{"compound": "a free-standing (100) film of 6 cation layers cut from polar orthorhombic (Pca21) HfO2", "system": "polar axis c, 1×2 cell, bare, doped with 1 Ca for Hf and 1 O vacancy per 51 Å² cell, dopants in the outermost cation layer", "method": "r²SCAN+rVV10", "remark": "not checked against measurements; the doped film is only metastable", "site-averaged calcium effective coordination number": 3.3, "mean calcium bond length ⟨d⟩ [Å]": 2.242, "average Bader charge on the calcium atoms [e]": 1.60, "min. V_O–Ca spacing [Å]": 2.41, "average change in bond vectors far from the dopants [Å]": 0.02}